Calculated properties

| Compound | Symmetry | Method | Formation energy per atom [eV/atom] |
|---|---|---|---|
| Mg₂Rh | P6̄2m, no. 189 | r²SCAN | -0.38 |
| Cs₂NpI₂Br₄ | I4/mmm, no. 139 | r²SCAN+U | -1.78 |
| TlGaSnSe₃ | Cmcm, no. 63 | r²SCAN+rVV10 | -0.53 |
| ScFeB4 | Pbam | r²SCAN | -0.64 |